Computed values

Q: What does CCSD(T)//ωB97X-D3(BJ) give for gaseous SbO2F (name: fluorodioxoantimony) (remark: not checked against measurements)?
A: The IP_vert is 12.06 eV, the adiabatic IE is 11.55 eV, the electron affinity (vertical) is 1.91 eV, the electron affinity (adiabatic) is 3.26 eV and the E(neutral) − E(anion) at the anion's equilibrium geometry is 4.24 eV.

Q: What does CCSD(T)//ωB97X-D3(BJ) give for gaseous GaF3 (name: gallium trifluoride)?
A: The IP_vert is 15.29 eV.

Task: estimate the CCSD(T)//ωB97X-D3(BJ) result for gaseous AsH2Ph (name: phenylarsine) (remark: not checked against measurements).
Answer: IP_vert 9.32 eV and adiabatic IE 8.51 eV

Task: estimate the B2GP-PLYP-D3(BJ)//ωB97X-D3(BJ) result for gaseous Se(SMe)2 (name: bis(methanethiolato)selenium) (remark: not checked against measurements).
Answer: IP_vert 8.60 eV, adiabatic IE 7.96 eV, electron affinity (adiabatic) 0.79 eV and E(neutral) − E(anion) at the anion's equilibrium geometry 2.00 eV

Q: What does r2SCAN-D4//ωB97X-D3(BJ) give for gaseous InBr3(NHMe2) (name: tribromo(dimethylamine)indium) (remark: not checked against measurements)?
A: The IP_vert is 9.34 eV, the adiabatic IP (cation fragments into a weakly bound complex) is 8.80 eV, the electron affinity (vertical) is 0.35 eV, the electron affinity (adiabatic) is 1.63 eV and the E(neutral) − E(anion) at the anion's equilibrium geometry is 2.59 eV.

Q: What does PBE0-D3(BJ)//ωB97X-D3(BJ) give for gaseous CF3CHFCHF2 (name: 1,1,1,2,3,3-hexafluoropropane)?
A: The IP_vert is 12.61 eV and the adiabatic IE is 11.58 eV.

Q: What does B2GP-PLYP-D3(BJ)//ωB97X-D3(BJ) give for gaseous SnMe3(OSiH3) (name: trimethyl(siloxo)tin) (remark: not checked against measurements)?
A: The IP_vert is 9.86 eV and the adiabatic IE is 8.88 eV.

Q: What does PBE0-D3(BJ)//ωB97X-D3(BJ) give for gaseous ZrMeCl (name: chloro(methyl)zirconium) (remark: not checked against measurements; a ground state's spin is unsure; not a one-electron transition, so may not be a spectrum's first strong band)?
A: The IP_vert is 6.92 eV.

Task: estimate the B2GP-PLYP-D3(BJ)//ωB97X-D3(BJ) result for gaseous BH2(OEt) (name: ethoxyborane) (remark: not checked against measurements).
Answer: IP_vert 11.30 eV and adiabatic IE 10.19 eV

Q: What does PBE0-D3(BJ)//ωB97X-D3(BJ) give for gaseous AlH2(OEt) (name: ethoxodihydridoaluminium) (remark: not checked against measurements)?
A: The IP_vert is 10.10 eV, the adiabatic IE is 9.37 eV, the electron affinity (adiabatic) is 0.26 eV and the E(neutral) − E(anion) at the anion's equilibrium geometry is 1.00 eV.

Q: What does PBE0-D3(BJ)//ωB97X-D3(BJ) give for gaseous RuCpH(CO)2 (name: dicarbonyl(cyclopentadienyl)hydridoruthenium) (remark: not checked against measurements)?
A: The IP_vert is 8.35 eV and the adiabatic IE is 7.79 eV.

Task: estimate the B2GP-PLYP-D3(BJ)//ωB97X-D3(BJ) result for gaseous GeCl3(dmp) (name: trichloro(3-dimethylaminopropyl)germane) (remark: not checked against measurements).
Answer: IP_vert 8.93 eV, adiabatic IE 7.83 eV, electron affinity (adiabatic) 1.20 eV and E(neutral) − E(anion) at the anion's equilibrium geometry 2.81 eV